Calculated properties

1. CNH* → NH* + C* on Pt(111): RPBE//rev-vdW-DF2 (remark: not checked against measurements) ΔE$_{rxn}$ (species adsorbed separately) 0.45 eV
2. bond cleavage in Si$_2$H$_6$* to yield SiH$_3$SiH$_2$* and H* on Ru(0001) with an acetylacetonate adlayer of 2.5 ligands nm⁻², 1.59 nm² cell, acac: acetylacetonate: optB88-vdW//rev-vdW-DF2 (remark: not checked against measurements; an adsorbate has partly split; an adsorbed state may be short-lived; it may split as it lands) ΔE$_{rxn}$ (species adsorbed separately) -0.09 eV
3. splitting of chemisorbed CH$_3$CHNCH$_3$ into adsorbed CH$_3$CNCH$_3$ and a hydrogen adatom on Al-terminated NiAl(100): optB88-vdW//rev-vdW-DF2 (remark: not checked against measurements) ΔE$_{rxn}$ (species adsorbed separately) -0.25 eV
4. the reaction iPr-amd* → CH3CH(CH3)NC(CH3)NC(CH3)CH3* + H* on Al/Cu-terminated θ-CuAl2(101), iPr-amd: N,N'-diisopropylacetamidinate: RPBE//rev-vdW-DF2 (remark: not checked against measurements) ΔE$_{rxn}$ (species adsorbed separately) 0.47 eV
5. hydroxylated β-Ga$_2$O$_3$(010) with 5.8 terminal and 5.8 bridging OH/nm², reaction O-H* + O-Ga(NMe2)2* → (O)2Ga(NMe2)* + HNMe2 (later ligand exchange; following O-H* + Ga(NMe2)3 → O-Ga(NMe2)2* + HNMe2; the grafted Ga is bonded to one O and one OH of the surface), surface cell area 1.37 nm²: RPBE//r2SCAN+rVV10 (remark: not checked against measurements; other bonds change too) E$_{rxn}$ to fully separated products -0.57 eV, energy of reaction to the adsorbed products (desorption not included) -0.14 eV, ΔE$_{des}$ of the gaseous product -0.43 eV
6. cyclo[CH(SiH)CHCHCHCH]* → (Cp)* + SiH* on the Si/Ti-terminated C54-TiSi$_2$(131) surface (axes a < b < c): rev-vdW-DF2 (remark: not checked against measurements) ΔE$_{rxn}$ (species adsorbed separately) -1.08 eV
7. dissociation step *SiF$_2$CH$_3$ → *CH$_3$ + *SiF$_2$ on the (0001) facet of Ti$_5$Si$_3$ terminated by both Si and Ti: optB88-vdW//rev-vdW-DF2 (remark: not checked against measurements; the program warned about an electronic state) ΔE$_{rxn}$ (species adsorbed separately) -0.33 eV
8. 2×1 reconstruction of the clean Ge(001) surface, reaction In (adatom) + Ge (top layer) → In (top layer) + Ge (adatom) (an adatom's exchange into the top layer), surface cell area 2.56 nm²: r2SCAN+rVV10 (remark: not checked against measurements) ΔE$_{rxn}$ 0.35 eV
9. dissociation step *CH$_2$C(CH)CH$_2$ → *CH$_2$CCH + *CH$_2$ on the (100) facet of HfN terminated by both Hf and N: r2SCAN+rVV10//rev-vdW-DF2 (remark: not checked against measurements) ΔE$_{rxn}$ (species adsorbed separately) 0.79 eV
10. reaction Al(CH3CH(CH2)CH3)2(dmap)* → Al(CH3CH(CH2)CH3)(dmap)* + CH3CH(CH2)CH3* on Al/Cu-terminated η2-CuAl(001) (axes b < c < a), dmap: 1-dimethylamino-2-propoxide: r2SCAN+rVV10//rev-vdW-DF2 (remark: this method puts whole depositions too far uphill) ΔE$_{rxn}$ (species adsorbed separately) -0.15 eV
11. reaction Si(CH3)(N(CH3)2)* → SiN(CH3)2* + CH3* on W(110): optB88-vdW//rev-vdW-DF2 (remark: not checked against measurements) ΔE$_{rxn}$ (species adsorbed separately) -0.08 eV
12. cleavage of the bond between Al and CH3CH(CH2)CH3 in CpAl(CH3CH(CH2)CH3)2* yielding CpAl(CH3CH(CH2)CH3)* + CH3CH(CH2)CH3* on the Al/Ru-terminated RuAl(110) slab: rev-vdW-DF2 (remark: this method puts whole depositions too far uphill; an adsorbate's ring lies on the surface, and has nearly left its metal) ΔE$_{rxn}$ (species adsorbed separately) -0.18 eV
13. low-density amorphous SiO$_2$, reaction Si-O + HCl → Si-Cl + H-O of one molecule with one Si-O bond, average of 3 typical bonds: PBE0-D3(BJ) on r2SCAN+rVV10 geometries (remark: the same calculation in r2SCAN+rVV10 missed its lab check on reaction energies; the glass is a bond-switching model) reaction energy relative to the gas-phase molecule and the pristine glass (negative = exothermic) 0.92 eV
14. amorphous SiC:H dielectric whose H atomic fraction is 42% (represented by Si$_{40}$C$_{44}$H$_{60}$), reaction Si-C + CH3OH → Si-OCH3 + H-C of one molecule with one Si-C bond, one typical bond, r(Si–C) = 1.86 Å, CN(attacked Si) = 1 H + 3 C, CN(leaving C) = 4 Si, θ at C = 95°, 104°, 109° relative to the bond: r2SCAN+rVV10 (remark: this method missed its lab check on reaction energies; the glass is a bond-switching model) reaction energy relative to the gas-phase molecule and the pristine glass (negative = exothermic) 1.16 eV
15. SiH$_4$(ad) → SiH$_3$(ad) + H(ad) on RuSi(110) (CsCl prototype, Ru/Si-terminated) with PF$_3$ precoverage 3.1 nm⁻², 0.97 nm² surface supercell: r2SCAN+rVV10//rev-vdW-DF2 (remark: not checked against measurements) ΔE$_{rxn}$ (species adsorbed separately) -0.23 eV
16. the reaction C2H5* → C2H4* + H* on Al-terminated Ni2Al3(10-11): rev-vdW-DF2 (remark: not checked against measurements) ΔE$_{rxn}$ (species adsorbed separately) -0.20 eV